DFT (PBEsol) gives MnRh2Al3 intermetallic (No. 123) an average volume per atom of 12.9 Å3/atom.

HSE12s predicts that MoRh intermetallic (No. 123) has an average volume per atom of 14.1 Å3/atom.

DFT (PBEsol) gives Ta2RuAl3 intermetallic (No. 166) an electronic DOS in a window of about ±0.2 eV centered on the Fermi energy of 0.759 states/eV per atom, a G_VRH of 106.1 GPa, a Young's modulus E in the Hill approximation of 268.7 GPa, an elastic stiffness constant C11 of 314.5 GPa, an elastic stiffness constant C12 of 113.1 GPa and an elastic stiffness constant C13 of 132.2 GPa.

DFT (PBEsol) gives the zirconium tantalum carbide Zr2TaC2 (No. 15) a bulk elastic modulus of 192 GPa.

r2SCAN+rVV10 gives zinc selenate (ZnSeO4) (No. 88) a density of 5.058 g/cm3, a ⟨dNN⟩ of 1.711 angstrom, an a-axis length of 4.469 angstrom and a Se-site bond length averaged over the 4 nearest neighbours of 1.654 angstrom.

r2SCAN meta-GGA predicts that MgCd2Te3 (Cmc21) (-2.25% uniaxial strain along [001]) has an average volume per atom of 34.5 Å3/atom.

optB86b-vdW predicts that Ta2Pt3 (I4/mmm) has a ΔEf of -0.63 eV atom⁻¹.

MS-B86bl predicts that Hf2GaBi3 intermetallic (No. 115) (under biaxial strain of -4.5% in the (001) plane) has an average volume per atom of 22.3 Å3/atom.

DFT (PBEsol) predicts that the tantalum molybdenum nitride TaMo2N (No. 65) has an electronic DOS in a window of about ±0.2 eV centered on the Fermi energy of 0.607 states/eV per atom and a ⟨vF⟩ of 4.235 10⁵ m/s.

PET-OMat-S (machine-learned potential) gives the strontium magnesium selenide Sr2MgSe3 (No. 164) an elastic stiffness constant C44 of 30.13 GPa, an isotropic Poisson ratio (VRH) of 0.269, a longitudinal sound velocity vl (polycrystalline) of 4.245 km/s, a transverse sound velocity vt of the polycrystalline aggregate of 2.386 km/s and a Debye temperature ΘD from the average sound velocity of 261.6 K.

LDA (VWN) predicts that the magnesium silicide MgSi (No. 63) has a calculated band gap of 0.00 eV.

PBEsol+U gives CaEu2Zn2Ga intermetallic (No. 107) a magnetic moment of 2.40 μB per atom.

DFT (PBEsol) predicts that Ta2SiGe3 (No. 8) has a longitudinal sound velocity vl (polycrystalline) of 5.708 km/s, a transverse sound velocity vt of the polycrystalline aggregate of 3.563 km/s and a Debye temperature ΘD from the average sound velocity of 468.7 K.

HSE06 hybrid DFT gives ZrRuRhGa (F-43m) (+1.12% shear strain between [110] and [001]) an electronic DOS in a window of about ±0.2 eV centered on the Fermi energy of 0.038 states/eV per atom, a strain energy of 0.700 meV/atom and a shear stress σs of 1.311 GPa.

PBEsol+D3 gives the sodium lithium telluride NaLi3Te2 (No. 115) a min. optical phonon freq. at Γ (imag. as negative) of 65.39 cm^-1.

r2SCAN+D3(BJ) predicts that CdI2-type silicon disulfide (under biaxial strain of +3% in the (0001) plane) has a calculated minimum direct band gap of 2.233 eV.